First-principles data

GGA-PBE predicts that HfCrGe [P-62m] has a density of 10.29 g/cm³, an energy above competing phases of 22 meV/atom, a cohesive energy of 5.18 eV/atom and a states at Fermi level of 0.43 per eV per atom.

r²SCAN+rVV10 gives K4PdP2S8 [P-1] a density of 2.54 g/cm³, an energy above competing phases of -22 meV/atom and a cohesive energy of 3.65 eV/atom.